Simulation summary

Within rev-vdW-DF2, the reaction Zr(C2H5)CpCl2* + H* → ZrCpCl2* + C2H6* on Al-terminated D023-ZrAl3(110) (remark: the barrier may be far too high, as the path may not begin at the reactant's lowest pose; the path may not begin at the reactant's pose) is found to have a Zr-C distance in the transition state (breaking bond) of 2.53 Å, a C-H distance in the transition state (forming bond) of 1.53 Å, a magnitude of the transition state's imaginary frequency (rigid slab) of 852 cm-1, a net Bader charge on the adsorbate in the transition state of -1.17 e and a zero-point correction to the forward barrier of 0.02 eV.